Simulation summary

HSE06 (relaxed in HSE06) gives Cl on O's site in amorphous In-Zn oxide (In:Zn = 1:5) (mean over sites) (remark: a learned potential made the glass; not checked against measurements; the sites that gave a value needn't be typical; some of the neutral vacancies are shallow in r2SCAN, and may ionise in a larger cell) a Fermi level, counted upwards from the conduction band minimum, at which the ion takes two electrons and parts into a neutral O vacancy and a distant ion (charge +1) of 0.85 eV.